Calculations on Sn2Ge2SeTe3 (Cm) with GGA-PBEsol yield a cell volume per atom of 27.3 Å3/atom.
With DFT-LDA, we obtain for the Cs2RbFeF6 (110) surface (Fm-3m) (film thickness 13.0 Å) an E_vac − E_CBM of 3.95 eV.
With r²SCAN, we obtain for Ge substituting for P (site 2 of 2) in Al7P4As3 (R3) (1 in 12) a calculated largest gap near E_F of 1.558 eV and a calculated highest occupied to lowest unoccupied eigenvalue gap of 0.000 eV.
Calculations on yttrium monoaluminate (YAlO3) (Pnma) with r²SCAN-L yield a calculated largest gap near E_F of 5.902 eV and a calculated highest occupied to lowest unoccupied eigenvalue gap of 5.902 eV.
With r²SCAN+D3(BJ)-ATM, we obtain for the Sc6Sn2N (111) surface (Fm-3m) (film thickness 10.3 Å) a work function φ of 3.81 eV.
With SevenNet-l3i5 (machine-learned potential), we obtain for Ca5MgTe5S (Cm) a cell volume per atom of 30.3 Å3/atom.
Calculations on the (11-20) surface of Ba4N2HBr (R-3m) (6.0 Å film) with GGA-PBEsol yield a surface formation energy of 0.58 J/m2.
Calculations on Ba4Zn4P2BiSbO2 (P1) with TASK yield a calculated electronic band gap of 1.16 eV.
With r²SCAN, we obtain for the BaAgSeF (100) surface (P4/nmm) (film thickness 6.5 Å) an E_vac − E_VBM of 3.57 eV.
Calculations on In4AlAs3Sb2 (R3m) with HSE yield a calculated electronic band gap of 0.00 eV.
With r²SCAN, we obtain for a neutral O vacancy in ScCu6O8 (Fm-3m) (30-atom cell) a D(E) averaged from about 0.4 eV below to about 0.4 eV above E_F of 0.444 states/eV per atom.
Calculations on SrPuO4 (R-3m) with GGA-PBEsol (remark: doubtful) yield a D(E) averaged from about 0.2 eV below to about 0.2 eV above E_F of 0.965 states/eV per atom and a spin polarisation near the Fermi level of 100 %.